First-principles data

| crystal | symmetry | method | result |
|---|---|---|---|
| Au6ZrHf | No. 25 | r2SCAN | field gradient Vzz (Hf) 1.00 ×10²¹ V/m²; field gradient's asymmetry (Hf) 0.85; quadrupole coupling size (Hf) 81.4 MHz; highest NQR line (Hf) 16.1 MHz |
| Fr2HgH4 | Pnma | r2SCAN | field gradient Vzz (Hg) -4.26 ×10²¹ V/m²; field gradient's asymmetry (Hg) 0.97; quadrupole coupling size (Hg) 39.8 MHz; highest NQR line (Hg) 22.8 MHz |